cubic AsCaRh in P213, 2 GPa by r²SCAN => density of states within about 0.4 eV of the Fermi level 0.310 states/eV per atom
Zr3Pd2Ni2Bi2As2 in Pm by r²SCAN => density of states within about 0.4 eV of the Fermi level 0.373 states/eV per atom
B2 AlIr, +1.5% [001] uniaxial strain by r²SCAN => energy relative to the unstrained cell 2.609 meV/atom, uniaxial stress, positive in tension 2.867 GPa
monoclinic Cd5Pb3S7Te in Cm by GW (G0W0 from r2SCAN) => calculated smallest direct gap 2.818 eV, median energy of the optical transitions 5.729 eV
rhombohedral Al9CoNbRu in R3 by SOGGA => magnetic moment 0.12 μB per atom
triclinic AgAlCd2Se4 in P1, P1 ordered phase, 54% dissimilar pairs by HSE06 => calculated band gap 0.81 eV
monoclinic C6FI2N3O6 in C2, -2% [001] uniaxial strain by LDA => calculated smallest direct gap 1.988 eV
rhombohedral Al2NiRu4Ta in R-3m by r²SCAN => volume 13.6 Å³ per atom
Ga2Al4P3Sb3 in Pmm2 by PBEsol => formation energy -0.24 eV per atom
CaEuMg4Cu4 in P-1 by PET-OMat-S (machine-learned potential) (remark: without LO-TO splitting) => highest zone-center phonon 242 cm⁻¹
BaSrLaRuO6 in F-43m by HSE06 (remark: not the ground state) => formation energy -2.41 eV per atom
hexagonal BiIn2Ni3 in P6/mmm, P6/mmm ordered phase, 33% dissimilar pairs by MACE-MPA-0 (machine-learned potential) => formation energy -0.07 eV per atom